Calculated properties

compound & space group & case & theory & remark & result & expt. \\
\hline
orthorhombic InGa$_{2}$N$_{3}$ & Imm2, No. 44 & at 5 GPa & HSE06 & - & calculated band gap 2.0 eV & - \\
trigonal AlCd & P-3m1, No. 164 & 4 + 4 superlattice & PBEsol & - & density of states within about 0.4 eV of the Fermi level 0.376 states/eV per atom & - \\
monoclinic TiZrS$_{3}$Se & Pm, No. 6 & - & MACE-MPA-0+D3(BJ) (machine-learned potential) & - & volume 21 Å³/atom & - \\
orthorhombic gallium oxide & Pnma, No. 62 & - & r²SCAN & without LO-TO splitting & highest zone-center phonon frequency 802 cm-1 & Ga2O3 (β, C2/m): highest zone-centre phonon 766.7 cm⁻¹ (298 K, Ag(10), highest Raman-active mode) \\
zinc-blende ZnS & - & -3% biaxial strain in the (111) plane, other dimensions held & TASK & - & calculated band gap 4.0 eV & unstrained ZnS (sphalerite, F-43m): band gap 3.6 eV \\
orthorhombic TiMo$_{2}$Sn & Ama2, No. 40 & - & SevenNet-0 (machine-learned potential) & - & volume 17 Å³/atom & - \\
tetragonal Cs$_{2}$SnCl$_{2}$I$_{2}$ & I4/mmm, No. 139 & +1.6% biaxial strain in the (100) plane & HSE06 & without LO-TO splitting & highest zone-center phonon frequency 111 cm-1 & - \\
trigonal InAl$_{3}$As$_{4}$ & P3m1, No. 156 & - & GFN1-xTB (tight binding) & without LO-TO splitting & highest zone-center phonon frequency 365 cm-1 & - \\
trigonal BiTeF & P3m1, No. 156 & - & LDA (VWN) & - & calculated smallest direct gap 1.195 eV & - \\
rhombohedral Pb$_{3}$Nb$_{2}$O$_{8}$ & R-3m, No. 166 & - & r²SCAN & - & calculated band gap 3.4 eV & Pb3Nb2O8 (phase not stated): band gap 2.72 eV \\
monoclinic Sc$_{6}$BiSb$_{2}$S$_{3}$ & C2/m, No. 12 & - & PBEsol & - & volume 21 Å³/atom & - \\
tetragonal RbBa$_{2}$SbO & P4/mmm, No. 123 & - & r²SCAN & - & volume 32 Å³/atom & - \\
orthorhombic Cs$_{3}$TaS$_{2}$Se$_{2}$ & Fmm2, No. 42 & -1% biaxial strain in the (001) plane & MACE-MPA-0 (machine-learned potential) & - & energy relative to the unstrained cell 0.845 meV/atom; mean in-plane stress, positive in tension -0.348 GPa & - \\
tetragonal La$_{3}$SnC & I4mm, No. 107 & - & MACE-MPA-0 (machine-learned potential) & doubtful: it relaxed to a cell whose proportions differ from the given one's by over 8% & volume 29 Å³/atom & - \\
tetragonal Rb$_{2}$ZnSnTe$_{4}$ & I-42m, No. 121 & - & LDA & - & elastic constant C13 11.24 GPa; elastic constant C33 55.55 GPa; elastic constant C44 11.11 GPa; Poisson's ratio (Hill average) 0.263; longitudinal speed of sound in a polycrystal 2.700 km/s; transverse speed of sound in a polycrystal 1.531 km/s & - \\
In2Te & P-3m1 & - & HSEsol+SOC & - & density of states within about 0.2 eV of the Fermi level 0.312 states/eV per atom & - \\